[r²SCAN] TaWS2Se2, two-dimensional (2D) nanosheet: electronic density of states near the Fermi level (within about 0.2 eV) = 0.392 states/eV per atom
[SCAN] HfTa2ZrSi4 (Pmm2), +2% isotropic strain within the (001) plane: electronic density of states near the Fermi level (within about 0.2 eV) = 0.386 states/eV per atom
[r²SCAN] MgCd2 (C2/m): electronic density of states near the Fermi level (within about 0.2 eV) = 0.258 states/eV per atom
[AM05] CuAlO2 (P4mm): electronic density of states near the Fermi level (within about 0.2 eV) = 0.273 states/eV per atom, avg. Fermi velocity vF = 1.850 10⁵ m/s
[rSCAN] Ta2NbC3 (P-3m1): electronic density of states near the Fermi level (within about 0.2 eV) = 0.314 states/eV per atom
[WC] Ti3Zr2N5 (R-3m): electronic density of states near the Fermi level (within about 0.2 eV) = 0.383 states/eV per atom
[r²SCAN] LaCr2B6 (Immm), on the lattice of ThCr2B6: electronic density of states near the Fermi level (within about 0.2 eV) = 0.421 states/eV per atom
[RPBE] BaIrO3 (Pm-3m): electronic density of states near the Fermi level (within about 0.2 eV) = 0.882 states/eV per atom, near-EF spin polarization = -26.33 %